First-principles data

r2SCAN run on ordered In0.25Ga0.25Al0.5N (P-42m, tetragonal), germanium at the gallium position (Ge_Ga), +1% biaxial strain in the (001) plane, 1/4 doping (remark: doubtful) finished: substitution energy E_sub = 2.34 eV
PBE run on skutterudite CeOs4P12, germanium at the phosphorus position (Ge_P), 1 out of 24 (remark: doubtful: it includes the strain energy of another functional's geometry) finished: substitution energy E_sub = 1.65 eV
r2SCAN run on SnSiO4 (P21), P substituting for O (site 1 of 4), 1 in 16 (remark: doubtful: it includes the strain energy of another functional's geometry) finished: substitution energy E_sub = 4.97 eV
PBEsol run on InGaZnO4 (R3m), Sn substituting for Ga, 1 in 4 finished: substitution energy E_sub = 1.88 eV
WC run on TiNbC2 (R-3m), P substituting for C, 1 in 14 (remark: doubtful: it includes the strain energy of another functional's geometry) finished: substitution energy E_sub = 1.20 eV
PBE run on CSi (Pmm2, orthorhombic), hydrogen at the carbon position (H_C) (next to 4 C), +2.4% biaxial strain in the (010) plane, 1/16 doping finished: substitution energy E_sub = 1.98 eV
PBE run on C2GeTi3 MAX phase, zirconium at the titanium position (Zr_Ti) (6-fold site), 1 out of 24 (remark: doubtful: it includes the strain energy of another functional's geometry) finished: substitution energy E_sub = 0.45 eV
PW91 run on ε-In2S3, mercury at the indium position (Hg_In), 1 out of 12 (remark: doubtful: it includes the strain energy of another functional's geometry) finished: substitution energy E_sub = 1.90 eV